Computed values

corundum-type indium oxide, (0001) facet, slab thickness = 4.8 Å; PBE; ionisation energy: 5.4 eV; vs experiment: In2O3 (Ia-3): ionisation energy 8.15 eV
PtO2 (platinum dioxide) in P6_3mc; MACE-MPA-0+D3(BJ) (machine-learned potential); average volume per atom: 12 Å3/atom
KNO3 phase IV in Pnma, (010) surface, 7.9 Å film; PBE+D3(BJ) (remark: doubtful: it includes the strain energy of another functional's geometry); surface energy σ: 0.4 J/m^2
BiSbSeTe2 in R3m, sheet, 2 layers; PBE+D3(BJ); theoretical minimum direct band gap: 0.476 eV
RhO2 (rhodium dioxide) in P4_2/mnm, (110) facet, slab thickness = 9.5 Å; optB88-vdW; surface energy σ: 1.6 J/m^2
Ag3NbO4 in C2/c; PW91; average volume per atom: 16 Å3/atom
GeSi2N4 in Imma, neutral Ge vacancy, 28-atom cell, from the pure elements; PBEsol; E_f: 7.1 eV
Si2N2O in Cmc21, (010) surface, 11.0 Å film; PBE+D4; EA: 3.5 eV
AlInGa2S6 in R3, Ge substituting for Ga (site 1 of 2), 1 in 6; HSE06; theoretical largest gap near EF: 0.855 eV; theoretical E_gap (HOMO-LUMO): 0.000 eV
TaWMo2P4 in Amm2, Vac_Mo^0 (site 1 of 2), calculated in a cell of 24 atoms; PBEsol; density of electronic states g(E) within roughly 0.4 eV on either side of the Fermi level: 0.341 states/eV per atom
BaSe3 in P-421m, neutral Se vacancy (6-fold site), 32-atom cell; r2SCAN; mean radial displacement of the defect's first coordination shell (positive outward): -0.718 angstrom; greatest distance moved by any host atom: 0.785 angstrom
GeSiC2 in P-4m2, In substituting for Ge, 1 in 8; HSE06 (remark: doubtful); net spin magnetization integrated over the cell: 0.000 μB; maximum local spin moment: 0.000 μB
corundum-type gallium oxide; PBE; cell parameter a: 5.061 angstrom; c: 13.62 angstrom; vs experiment: a = 4.98, c = 13.43 Å (α)
TiSnS2Te2 in P3m1; PBE+D3(BJ) (remark: doubtful); density of electronic states g(E) within roughly 0.4 eV on either side of the Fermi level: 0.541 states/eV per atom
MgMn6Sn6 in P6/mmm; r²SCAN+rVV10 (remark: doubtful: it includes the strain energy of another functional's geometry); heat of formation: -0.1 eV per atom
ordered Mg0.5Zn0.5Se in R3m, Ga_Zn, 1/7 substitution; SevenNet-0 (machine-learned potential); substitution energy E_sub: 0.3 eV
MgZn5O6 in P-3m1; MACE-MPA-0 (machine-learned potential); polycrystalline shear modulus in the Voigt-Reuss-Hill approximation: 69.29 GPa; polycrystalline Young's modulus (Hill): 183.7 GPa; c11: 285.6 GPa; c12: 127.7 GPa; c13: 113.2 GPa; c33: 299.6 GPa
ordered Ga0.6Al0.4As0.2Sb0.8 in Imm2, (100) facet, slab thickness = 6.4 Å; r2SCAN; ionisation energy: 4.9 eV
ordered Ga0.75Al0.25P0.75As0.25 in P3m1, Vac_Ga^0 (next to 3 As and 1 P), 32-site supercell, all Δμ = 0 relative to the elemental phases; LDA (remark: doubtful: it includes the strain energy of another functional's geometry); E_f: 3.4 eV
fcc platinum; PBEsol; cell parameter a: 3.912 angstrom; vs experiment: a = 3.9 Å (fcc, foil, EXAFS)
HfSSe in P2_1/m, atomically thin sheet, 2 layers thick; rev-vdW-DF2 (remark: doubtful); electron band mass: 0.41 m0
BiIn3O6 in R3, Mo substituting for In (site 1 of 3), 1 in 9; PBEsol; cell parameter a: 5.651 angstrom; c: 14.60 angstrom; average bond length at the dopant site (6 nearest neighbors): 2.093 angstrom; change in cell volume per atom: -1.004 %
TiWCN in P3m1; PBEsol; cell parameter a: 2.887 angstrom; c: 5.556 angstrom
wurtzite AlP in P63mc; MACE-MPA-0 (machine-learned potential); average volume per atom: 21 Å3/atom
Bi2Te3 (bismuth telluride) in R-3m, atomically thin sheet, 3 layers thick; LDA; EA: 4.7 eV; vs experiment: Bi2Te3 (R-3m): electron affinity 5.2 eV
Li2CuMoWO8 in P1; PBE; average volume per atom: 11 Å3/atom
PtAs2 in P-3m1, neutral Pt vacancy, 27-atom cell, As-rich; PBE (remark: doubtful: it includes the strain energy of another functional's geometry); E_f: 0.7 eV
HfTiGe2Si2 in F222, (110) surface, 4.3 Å film; PBEsol; surface energy σ: 1.9 J/m^2
Pb2SSe in P4/nmm; r2SCAN; average volume per atom: 28 Å3/atom
chalcopyrite copper aluminum diselenide in I-42d, Al_i^0, 32-site supercell, all Δμ = 0 relative to the elemental phases; SevenNet-l3i5 (machine-learned potential); E_f: 2.2 eV
InAl2Sb3 in P1, neutral In vacancy (site 2 of 2), 24-atom cell, from the pure elements; PBE+D3(BJ) (remark: doubtful: it includes the strain energy of another functional's geometry); E_f: 2.3 eV
NaBiZrTiO6 in Cm; PBE; heat of formation: -2.4 eV per atom